DFT results

Task: estimate the a mean-field microkinetic model on RPBE//rev-vdW-DF2 (worse than guessing on published processes) result for the RuH2(PF3)4–purge–SiH4–purge sequence for thermal atomic layer deposition of RuSi on RuSi(110) (CsCl prototype, Ru/Si surface termination) (doses: 10 Pa for 2 s then 100 Pa for 10 s, with 5 s purges) (remark: this model missed its lab check; growth from the precursor alone may be false; no growth of RuSi; that may be false, as this functional puts deposition too far uphill).
Answer: net GPC (Ru, 400 °C) 0.00 atoms/nm² and net GPC (Si, 400 °C) 0.00 atoms/nm²

Q: What does a mean-field microkinetic model on optB88-vdW//rev-vdW-DF2 (worse than guessing on published processes) give for thermal ALD of Ru on Ru(0001) from Ru(Me-amd)2(CO)2, then SiH(CH3)3 (doses: 10 Pa for 2 s then 100 Pa for 10 s, with 5 s purges, Me-amd: N,N'-dimethylacetamidinate) (remark: this model missed its lab check; the model has no sink for the precursor's carbon, so any that stays limits growth; no growth of Ru, with solid C favoured; that may be false, as this functional puts deposition too far uphill; not yet steady)?
A: The net GPC (Ru, 100 °C) is 0.00 atoms/nm².